Calculated properties

Formula & Space group & Functional & Mean spacing of the layers [Å] \\
\hline
W$_3$MoS$_7$Se & Pm, No. 6 & r2SCAN+D3(BJ) & 6.238 \\
ZrReSe4 & C2/m & r2SCAN+rVV10 & 6.413 \\